DFT results

Sc3RuRh2Ga3 in P-62m, hexagonal by DFT-PBEsol → density 7.458 g/cc, avg. NN distance rNN 2.651 Å, cell length a 7.278 Å, unit-cell edge length c 3.159 Å, average Rh-site bond length (9 nearest neighbors) 2.719 Å
Co2PtPd in Pmmm by DFT-PBEsol → density 13.60 g/cc, avg. NN distance rNN 2.614 Å, cell length a 2.642 Å, b-axis length 3.667 Å, unit-cell edge length c 5.285 Å, average Pd-site bond length (12 nearest neighbors) 2.630 Å
NbMo2PtTe8 in P2/m by rev-vdW-DF2 → density 7.893 g/cc, avg. NN distance rNN 2.749 Å, cell length a 6.326 Å, b-axis length 3.653 Å, unit-cell edge length c 13.66 Å, β (conventional cell) 90.16 degrees
La4Tl3 in R-3 by DFT-PBEsol → density 9.216 g/cc, avg. NN distance rNN 3.232 Å, cell length a 14.66 Å, unit-cell edge length c 6.785 Å, average Tl-site bond length (10 nearest neighbors) 3.422 Å